Simulation summary

We ran LAK ΔSCF on r2SCAN geometries on an O atom (neighbours Ga at 1.89 Å (which has 4 O), Ga at 2.08 Å (5 O), Zn at 2.09 Å (4 O), Zn at 2.12 Å (5 O)) in In-Ga-Zn oxide (amorphous, 1:3:2 metal atomic ratio) (defect-free quenched configuration #3) (remark: not checked against measurements; a learned potential made the glass) and found that its core-level O 1s binding-energy shift (relative to its element's mean in the defect-free film) is 0.16 eV. When an O atom (bonded to 1 Si at 1.61 Å and 1 Hf at 1.94 Å with an angle of 135°; 2.8 Å from the defect's centre; 0.4 Å into the amorphous SiO2 from the interface) at an O vacancy (charge 0; 0.3 Å into the amorphous HfO2 from the interface) in a stack of amorphous HfO2 on an amorphous SiO2 substrate is calculated with HSE06 ΔSCF (remark: atoms' shifts narrowly missed their lab check; one small model of the interface; includes this model's interface dipole), the core-level O 1s binding-energy shift (relative to the mean line inside the amorphous HfO2 without the defect) is 0.05 eV. When an O atom (neighbours Ga at 1.87 Å (which has 4 O), Zn at 1.97 Å (4 O), Zn at 2.00 Å (4 O), In at 2.20 Å (6 O)) in amorphous InGaZnO4 quenched at 3 K/ps (defect-free quenched configuration #7) is calculated with r2SCAN ΔSCF (remark: not checked against measurements; a learned potential made the glass), the core-level O 1s binding-energy shift (relative to its element's mean in the defect-free film) is 0.32 eV. We ran HSE06 ΔSCF on r2SCAN geometries on an Au atom occupying a Si lattice site (Au_Si) in alpha-quartz SiO2 (charge -3, atom: O with 1 Si at 1.54 Å, 2.6 Å from the defect) (remark: such values missed their lab check) and found that its core-level O 1s binding-energy shift (relative to the perfect crystal) is -6.41 eV. When an O atom (neighbours Ga at 1.84 Å (which has 3 O), Ga at 1.89 Å (4 O), In at 2.14 Å (2 O); 3.08 Å from the defect) at an O vacancy holding one H (charge -1; as H on metal; the missing O was bonded to 1 Ga and 2 Zn; nearest metals Ga at 1.9 Å, Zn at 2.0 Å, Zn at 2.5 Å, Zn at 3.5 Å and Zn at 3.6 Å) in In-Ga-Zn oxide (amorphous, 1:1:4 metal atomic ratio) is calculated with HSE06 ΔSCF on r2SCAN geometries (remark: not checked against measurements; a learned potential made the glass; metals trap two of the electrons, and in HSE06 such forms are almost never as stable as charge +1; includes a lasting rearrangement of the glass; without the cell's charged background, about 0.2 eV higher per unit of positive charge), the core-level O 1s binding-energy shift (relative to its element's mean in the defect-free film) is 0.38 eV. When an O atom (bonded to H and C, and to Zr of the surface; donating an H bond to O) of intact adsorbed hexafluoroacetylacetone (enol) on hydroxylated monoclinic ZrO2(-111) surface (4.5 bridging OH/nm²) (coverage = 0.75/nm2) is calculated with HSE06 ΔSCF on r2SCAN+rVV10 geometries (remark: not checked against measurements; at best metastable, as a reacted form is lower; a bond of the surface opens), the core-level O 1s binding-energy shift (relative to O bonded to H and C in gaseous Hhfac) is -2.34 eV. When an O atom (neighbours Zn at 1.96 Å (which has 3 O), Zn at 1.97 Å (4 O), In at 2.11 Å (5 O), In at 2.16 Å (5 O); 2.71 Å from the defect) at an O vacancy (charge 0; the missing O was bonded to 2 In and 2 Zn; nearest metals Zn at 1.7 Å, In at 1.8 Å, In at 2.0 Å, Zn at 2.4 Å and Zn at 3.1 Å) in amorphous In-Ga-Zn oxide (In:Ga:Zn = 5:1:6) is calculated with HSE06 ΔSCF on r2SCAN geometries (remark: not checked against measurements; a learned potential made the glass), the core-level O 1s binding-energy shift (relative to its element's mean in the defect-free film) is 0.91 eV. We ran LAK ΔSCF on r2SCAN geometries on an O atom (neighbours Ga at 1.82 Å (which has 4 O), Ga at 1.84 Å (4 O), In at 2.27 Å (6 O)) in In-Ga-Zn oxide (amorphous, 3:1:2 metal atomic ratio) (defect-free quenched configuration #4) (remark: not checked against measurements; a learned potential made the glass) and found that its core-level O 1s binding-energy shift (relative to its element's mean in the defect-free film) is 0.59 eV. We ran PBEsol ΔSCF on r2SCAN geometries on Au on Ga's site in β-Ga2O3 (C2/m) (charge 0, on the Ga site with 6 O at 1.94 to 2.07 Å, atom: O with 2 Ga at 1.86 to 1.98 Å and 1 Au at 2.02 Å, 2.0 Å from the defect) (remark: such values missed their lab check) and found that its core-level O 1s binding-energy shift (relative to the same site in the perfect crystal) is 0.24 eV and its core-level O 1s binding-energy shift (relative to the mean over O's sites in the perfect crystal) is 0.02 eV. We ran r2SCAN ΔSCF on r2SCAN+rVV10 geometries on an O atom (in CH3O; bonded to C, and to 3 Cu of the surface) of reacted Ge(OMe)4 (split into C3H9GeO3 (on Cu) and CH3O (on Cu)) on pristine Cu(111) (coverage = 1.14/nm2) (remark: not checked against measurements; other products may be lower) and found that its core-level O 1s binding-energy shift (relative to O bonded to C and Ge in gaseous Ge(OMe)4, after adding the adsorbate-free surface's work function) is -2.06 eV, its initial-state part of the O 1s shift (relative to O bonded to C and Ge in gaseous Ge(OMe)4, after adding the adsorbate-free surface's work function) is 1.11 eV and its final-state (screening) part of the O 1s shift (relative to O bonded to C and Ge in gaseous Ge(OMe)4, after adding the adsorbate-free surface's work function) is -3.17 eV. We ran r2SCAN ΔSCF on r2SCAN+rVV10 geometries on an O atom (bonded to C and Al, and to 2 Mo of the surface) of intact adsorbed AlMe2(OiPr) on pristine Mo(110) (coverage = 0.89/nm2) (remark: not checked against measurements; at best metastable, as a reacted form is lower) and found that its core-level O 1s binding-energy shift (relative to O bonded to C and Al in gaseous AlMe2(OiPr), after adding the adsorbate-free surface's work function) is -0.07 eV, its initial-state part of the O 1s shift (relative to O bonded to C and Al in gaseous AlMe2(OiPr), after adding the adsorbate-free surface's work function) is 2.80 eV and its final-state (screening) part of the O 1s shift (relative to O bonded to C and Al in gaseous AlMe2(OiPr), after adding the adsorbate-free surface's work function) is -2.87 eV. When the O atom (of those within 4 Å) whose 1s level changes most at interstitial H (charge -1) in indium zinc oxide (amorphous, 1 In per 3 Zn) is calculated with LAK ΔSCF on r2SCAN geometries (remark: not checked against measurements; a learned potential made the glass; without the cell's charged background, about 0.2 eV higher per unit of positive charge; some sites include a lasting rearrangement of the glass; most sites probably have a lower form), the core-level O 1s binding-energy shift (relative to its element's mean in the defect-free film, mean over 16 sites) is -0.33 eV, the core-level O 1s binding-energy shift (relative to its element's mean in the defect-free film, lowest of 16 sites) is -0.92 eV, the core-level O 1s binding-energy shift (relative to its element's mean in the defect-free film, highest of 16 sites) is 0.59 eV, the core-level O 1s binding-energy shift (relative to its element's mean in the defect-free film, mean over the 5 sites where it's bonded to 2 In and 2 Zn) is -0.33 eV and the core-level O 1s binding-energy shift (relative to its element's mean in the defect-free film, mean over the 8 sites where it's bonded to 1 In and 3 Zn) is -0.21 eV. We ran HSE06 ΔSCF on r2SCAN geometries on an O atom (neighbours Zn at 1.96 Å (which has 4 O), Zn at 2.07 Å (4 O), In at 2.08 Å (5 O), In at 2.15 Å (5 O); 2.89 Å from the defect) at interstitial H (charge -1; as H on metal; nearest metals Ga at 1.6 Å, Zn at 2.1 Å, Zn at 3.0 Å, In at 3.2 Å and Zn at 3.3 Å) in In-Ga-Zn oxide (amorphous, 1:1:2 metal atomic ratio) (remark: not checked against measurements; a learned potential made the glass; usually not the lowest form at this charge; includes a lasting rearrangement of the glass; without the cell's charged background, about 0.2 eV higher per unit of positive charge) and found that its core-level O 1s binding-energy shift (relative to its element's mean in the defect-free film) is 0.10 eV. We ran r2SCAN ΔSCF on an O atom (bonded to 2 Zr at 2.00 to 2.20 Å and 1 W at 2.23 Å; 2.0 Å into the orthorhombic Hf0.5Zr0.5O2 from the electrode's outer plane that the polarization points towards) in a stack of orthorhombic Hf0.5Zr0.5O2 between W(001) electrodes with 6.0 more O per nm² (remark: atoms' shifts narrowly missed their lab check; one small model of the interface; the stack has a lower, rebuilt form; the shift's zero is unsure by a few tenths of an eV) and found that its core-level O 1s binding-energy shift (relative to the mean line 3 to 5.5 Å from the metal in the orthorhombic Hf0.5Zr0.5O2) is -0.53 eV. We ran r2SCAN ΔSCF on HSE06 geometries on an O atom (bonded to 1 Si at 1.67 Å, 1 Zr at 2.03 Å and 1 Hf at 2.32 Å; 2.0 Å from the defect's centre; 0.1 Å into the amorphous SiO2 from the interface) at an O vacancy (charge 0; 0.3 Å into the orthorhombic Hf0.5Zr0.5O2 from the interface) in a stack of orthorhombic Hf0.5Zr0.5O2(100) on amorphous SiO2 (remark: atoms' shifts narrowly missed their lab check; one small model of the interface; the alloy is an ordered stand-in; includes this model's interface dipole) and found that its core-level O 1s binding-energy shift (relative to the mean line inside the orthorhombic Hf0.5Zr0.5O2 without the defect) is 0.43 eV. We ran r2SCAN ΔSCF on HSE06 geometries on an O atom (bonded to 1 H at 1.00 Å and 2 Al at 1.80 to 1.83 Å; bonded to the added H; 2.0 Å into the amorphous Al2O3 from the interface) at an O vacancy with added 2 H (charge +4; 0.3 Å into the amorphous In3GaZn2O8 from the interface) in a stack of amorphous Al2O3 on an amorphous In3GaZn2O8 substrate (remark: atoms' shifts narrowly missed their lab check; one small model of the interface; includes a wider rearrangement of the stack; the passivant doesn't stay bonded at the defect; a lower structure may be missing; includes this model's interface dipole) and found that its core-level O 1s binding-energy shift (relative to the mean line inside the amorphous In3GaZn2O8 without the defect) is 3.32 eV. When the O atom (of those within 4 Å) whose 1s level changes most at an O vacancy holding one H (charge +1) in indium zinc oxide (amorphous, 1 In per 2 Zn) is calculated with r2SCAN ΔSCF (remark: not checked against measurements; a learned potential made the glass; without the cell's charged background, about 0.2 eV higher per unit of positive charge; some sites include a lasting rearrangement of the glass), the core-level O 1s binding-energy shift (relative to its element's mean in the defect-free film, mean over 6 sites) is 0.12 eV, the core-level O 1s binding-energy shift (relative to its element's mean in the defect-free film, lowest of 6 sites) is -0.16 eV and the core-level O 1s binding-energy shift (relative to its element's mean in the defect-free film, highest of 6 sites) is 0.40 eV. When an O atom (neighbours In at 2.10 Å (which has 6 O), In at 2.11 Å (5 O), Zn at 2.14 Å (4 O), In at 2.18 Å (4 O); 2.7 Å from the defect) at an O vacancy (charge 0; the missing O was bonded to 3 In and 1 Zn; nearest metals Zn at 1.9 Å, In at 2.0 Å, In at 2.1 Å, In at 2.3 Å and In at 3.7 Å) in amorphous In-Ga-Zn oxide (In:Ga:Zn = 4:1:1) is calculated with r2SCAN ΔSCF (remark: not checked against measurements; a learned potential made the glass; it may ionize in a larger cell), the core-level O 1s binding-energy shift (relative to its element's mean in the defect-free film) is 0.15 eV. We ran r2SCAN ΔSCF on an O atom (bonded to 5 Ti at 2.05 to 2.23 Å; 0.1 Å from the defect's centre; in the electrode's outer plane) at an N vacancy (in the electrode's outer plane) in a stack of amorphous HfO2 between TiN(001) electrodes with 5.2 more O per nm² (remark: atoms' shifts narrowly missed their lab check; one small model of the interface; the stack has a lower, rebuilt form; atoms move off their sites; the shift's zero is unsure by a few tenths of an eV) and found that its core-level O 1s binding-energy shift (relative to the mean line 3 to 5.5 Å from the metal in the amorphous HfO2 without the defect) is 0.77 eV.